First-principles data

Calculations on W5ReSi12 in Cmme with r²SCAN yield an E_form of -0.3 eV atom⁻¹.